{"formula": "InAuO2", "sg": "P63/mmc", "xc": "r2SCAN+rVV10", "volume [Å³ per atom]": 14.6}
{"formula": "Sn₃Te", "sg": "No. 123", "xc": "r2SCAN+rVV10", "volume [Å³ per atom]": 29.5}
{"formula": "MoTaAlC", "sg": "No. 186", "xc": "PBEsol", "volume [Å³ per atom]": 13.6}
{"formula": "Sc₂AsPSe₈", "sg": "No. 1", "xc": "PET-MAD-S 1.6+D3(BJ) (machine-learned potential)", "volume [Å³ per atom]": 25.4}
{"formula": "W2IrNi", "sg": "Pmm2", "case": "+1.5% uniaxial strain along [100]", "xc": "PET-OMat-S (machine-learned potential)", "volume [Å³ per atom]": 14.5}
{"formula": "HfZrS2Se2", "sg": "Cm", "case": "+3% uniaxial strain along [010]", "xc": "rVV10", "volume [Å³ per atom]": 24.8}
{"formula": "Ca3PbS4", "sg": "P4/mmm", "case": "at 8 GPa", "xc": "r2SCAN", "volume [Å³ per atom]": 21.7}
{"formula": "Al₆N₂P₂SbAs", "sg": "No. 1", "xc": "r2SCAN", "volume [Å³ per atom]": 17.9}